Simulation summary

Crystal; Space group; Case; Method; Remark; Result
SnSi2Ge3; P3m1, no. 156; -; SevenNet-l3i5 (machine-learned potential); -; "elastic constant C44 25.94 GPa; Poisson's ratio (Voigt–Reuss–Hill average) 0.313; estimated Vickers hardness (empirical correlation) 4.297 GPa; longitudinal wave speed c_L in a polycrystal 4.818 km s⁻¹; shear sound speed (polycrystalline) 2.516 km s⁻¹; Debye temperature Θ_D from the average sound velocity 289.8 K"
Al4GaAs5; Cm, no. 8; neutral Al_{i} defect, 30-atom cell, from the pure elements; PBE+D3; doubtful: it includes the strain energy of another functional's geometry; defect formation enthalpy ΔH_f 3.13 eV